Simulation summary

pair of neutral B and Xe atoms in vacuum, lowest electronic state found, relative to the separated-atom limit by scalar-relativistic Hartree-Fock (remark: not checked against measurements) → pair potential V(r) at r = 0.45 Å 820.6 eV, pair potential V(r) at r = 0.5 Å 622.8 eV, pair potential V(r) at r = 0.6 Å 368.3 eV, pair potential V(r) at r = 0.7 Å 228.4 eV, pair potential V(r) at r = 0.8 Å 149.2 eV, pair potential V(r) at r = 0.9 Å 101.3 eV
gaseous CFCl2, name: dichlorofluoromethyl radical by ωB97X-D3(BJ) → internuclear separation R(C–F) 1.328 Å, central atom–ligand distance d(C–Cl) 1.709 Å, angle Cl-C-Cl 118 degrees, Cl-C-F bond angle 114 degrees
amorphous InGaZnO4 generated with a cooling rate of 3 K/ps, Ga atom (bonded to 4 O; 2.83 Å from the defect) at an O vacancy (charge +2; the missing O was bonded to 1 In, 2 Ga and 1 Zn; nearest metals In at 2.2 Å, Zn at 2.4 Å, Ga at 2.5 Å, Ga at 2.8 Å and In at 3.1 Å) by r²SCAN (remark: such values missed their lab check; a learned potential made the glass) → ⁷¹Ga quadrupole coupling C_Q (eQV_zz/h) -13.2 MHz, η (EFG) 0.57
bond-breaking step that turns adsorbed SiICH2CHCH2 into adsorbed SiCH2CHCH2 plus iodine adatom on Ni/Si-terminated NiSi(111) by optB88-vdW//rev-vdW-DF2 (remark: the same calculation in rev-vdW-DF2 missed its lab check; the surface itself rearranges; the saddle has no imaginary mode on a rigid slab) → barrier height from the adsorbed reactant to the transition state 0.04 eV
Si, Ge substitutional paired with a single vacancy, charge +1, spin 1/2, about Cs symmetry, nucleus: Ge with 3 Si at 2.40 to 2.44 Å, part of the defect, 3.78 Å from the atom with the most spin by HSE (remark: sensitive to the k-mesh) → Voronoi atomic spin population ρ 0.058 electrons, s-orbital spin population in the atom's PAW sphere 0.008 electrons, p-projected spin magnetization within the atom's PAW sphere 0.022 electrons, d-orbital spin population in the atom's PAW sphere 0.001 electrons
the reaction MoO2(CH3C(O)CHC(CH2)O)(acac)* → MoO2(acac)* + CH3C(O)CHC(CH2)O* on Mo(111), acac: acetylacetonate by harmonic transition-state theory on rev-vdW-DF2 (remark: this method missed its lab check on barriers) → log10(k_1/s⁻¹), forward step, T = 200 °C 7.9, log10(k_1/s⁻¹), forward step, T = 300 °C 8.9, log10(k_1/s⁻¹), forward step, T = 400 °C 9.6, log10 of the backward rate constant in site⁻¹ s⁻¹ at 300 °C and unit coverages 5.2
Zn solute at the fcc Cu Σ3 (112)[1-10] STGB, substituted for Cu, areal solute concentration 6.39 atoms/nm² by PBEsol + Landauer transport (remark: the same calculation in r2SCAN missed its lab check on pure metals' clean boundaries; may not be converged) → RA_doped − RA_clean 0.053 fΩ m², AR 0.157 fΩ m², average electron reflection coefficient 15.0 %, area-normalized Landauer conductance 0.9592 ×10¹⁵ S/m²
anatase TiO2 (I4_1/amd), Er dopant on a Ti site by DD-RSH-CAM (remark: this charge state isn't settled) → distance between Er and its nearest neighbor O in the -1 charge state 2.13 Å, Er off-site displacement, q = -1 0.00 Å
monoclinic ZrO2 (P21/c), Si on Zr's site next to interstitial O, charge -2, on the O site with 3 Zr at 2.05 to 2.16 Å, atom: Zr with 8 O at 2.05 to 2.36 Å, 1.9 Å from the defect by PBEsol ΔSCF on r²SCAN geometries (remark: such values missed their lab check, which had only other elements) → ΔBE(Zr 3d) vs. defect-free bulk -0.46 eV
pyridine adsorbed on TiN(111), with a full layer of O in the places of the next N, and H on one O in three, adsorbed as the whole molecule, 1.08 per square nanometre by RPA@PBEsol//r²SCAN+rVV10 (remark: not checked against measurements; an idealized termination) → adsorption energy E_ads (negative = exothermic) -0.70 eV
reaction Ru(PhEt)(chd)* + O* → Ru(cyclo[C(CHCH3)CHCHCHCHCH])(chd)* + OH* on Ru(0001) precovered with 5.0 O per nm², 1.59 nm² cell, PhEt: ethylbenzene, chd: 1,3-cyclohexadiene by optB88-vdW//rev-vdW-DF2 (remark: the same calculation in rev-vdW-DF2 missed its lab check on clean surfaces' barriers) → activation barrier from reactants adsorbed at infinite separation 1.47 eV
a-In–Ga–Zn–O with cation ratio In:Ga:Zn = 1:3:6, O atom (bonded to 4 Zn; 2.63 Å from the defect) at interstitial H (charge -1; as H on metal; nearest metals Ga at 1.6 Å, Zn at 2.0 Å, Zn at 2.1 Å, Zn at 3.2 Å and Zn at 3.3 Å) by r²SCAN (remark: not checked against measurements; a learned potential made the glass; usually not the lowest form at this charge; without the cell's charged background, about 0.2 eV higher per unit of positive charge; with the core hole its sign may differ) → initial-state chemical shift of the O 1s binding energy from its mean in the defect-free film 0.12 eV, initial-state contribution to the O 1s binding energy shift, referenced to the same atom with no defect present -0.32 eV
F atom elimination from C2F5COF upon gas-phase electron capture to leave the CF3CFCFO⁻ anion, parent molecule: pentafluoropropionyl fluoride by PBE0-D3(BJ)//ωB97X-D3(BJ) (remark: not checked against measurements) → thermochemical threshold at 0 K 1.47 eV
gas-phase electron-impact dissociative ionization CuBr + e⁻ → Br⁺ + Cu + 2e⁻ by PBE0-D3(BJ)//ωB97X-D3(BJ) (remark: not checked against measurements; includes a large, rough spin-orbit shift) → thermochemical threshold at 0 K 14.95 eV
interstitial O in a stack of amorphous SiO2 between Ru(0001) electrodes with 1.1 more O per nm², 1.2 Å from the electrode's outer plane at interface 1, 10.5×10¹³ per cm² by LAK (remark: one site in one model; only metastable here) → number of electrons transferred from the defect to the electrode (Bader) -0.95, Bader partial charge of O -0.95 e
pair of neutral V and Kr atoms in vacuum, vs. E_cm, classical scattering on the repulsive part of V(r), lowest state found by scalar-relativistic Hartree-Fock (remark: not checked against measurements) → momentum-transfer cross section at 100 eV 4.25 Å², momentum-transfer cross section at 300 eV 2.51 Å², momentum-transfer cross section at 1000 eV 1.27 Å², momentum-transfer cross section at 3000 eV 0.616 Å²
the reaction AlClF* → AlCl* + F* on Al-terminated Al3Ti(110) by harmonic transition-state theory on r²SCAN+rVV10//rev-vdW-DF2 (remark: the same calculation in rev-vdW-DF2 missed its lab check on barriers) → log10(k_1/s⁻¹), forward step, T = 200 °C 6.0, log10(k_1/s⁻¹), forward step, T = 300 °C 7.2, log10(k_1/s⁻¹), forward step, T = 400 °C 8.1, log10 of the backward rate constant in site⁻¹ s⁻¹ at 300 °C and unit coverages 11.4
a-In–Ga–Zn–O with cation ratio In:Ga:Zn = 5:1:3, O atom (bonded to 4 In; 2.37 Å from the defect) at interstitial H (charge +1; as a hydroxyl; nearest metals Zn at 2.4 Å, In at 2.5 Å, In at 2.8 Å, In at 3.0 Å and In at 3.1 Å) by r²SCAN (remark: not checked against measurements; a learned potential made the glass; without the cell's charged background, about 0.2 eV higher per unit of positive charge; with the core hole its sign may differ) → initial-state chemical shift of the O 1s binding energy from its mean in the defect-free film -0.27 eV, initial-state contribution to the O 1s binding energy shift, referenced to the same atom with no defect present -0.08 eV
atomic Si on the Al/Ni-terminated NiAl(110) surface, 1.4 Si atoms/nm², most stable site by rev-vdW-DF2 → Si z-coordinate relative to the top atoms of the clean slab (positive towards vacuum) 1.64 Å, distance between Si and the closest Ni atom 2.27 Å, distance between Si and the closest Al atom 2.68 Å, partial charge on Si from Bader analysis -0.11 e
polar orthorhombic (Pca21) Hf0.5Zr0.5O2 with C on 6.25% of the cation sites, stress-free, one quasi-random Hf15Zr15C2O64 cell by HSE (remark: not checked against measurements) → isotropic aggregate bulk modulus, (K_V + K_R)/2 193 GPa, G_VRH 97 GPa
[In(HSO4)(H2O)5]²⁺(aq), octahedral, singlet, ligand bound by 1 sulfuryl O, protonated at sulfuryl O; ligand, in any protonation state: sulfate by ωB97M-V/SMD//B3LYP-D4 with no outer waters → q_IAO(In) 1.72 e, intrinsic atomic orbital charge on the hydrogen sulfate ligand -0.66 e, average H2O ligand charge (IAO) 0.19 e, net atomic charge of the most positive H from IAO population analysis 0.452 e
pair of neutral Ca and Ba atoms in vacuum, lowest electronic state found, relative to the separated-atom limit by scalar-relativistic PBE0 (remark: not checked against measurements; the basis may hold a barely bound electron too tightly) → pair potential V(r) at r = 0.6 Å 1053.4 eV
the gas-phase dissociative electron attachment e⁻ + TaFCl → TaCl⁻ + F by CCSD(T)//ωB97X-D3(BJ) (remark: not checked against measurements; includes a large, rough spin-orbit shift; a ground state's spin is unsure) → thermochemical threshold at 0 K 5.42 eV
wurtzite BeO, Si dopant on an O site by HSE → PL FWHM (300 K, hole capture, initial charge 0) 0.82 eV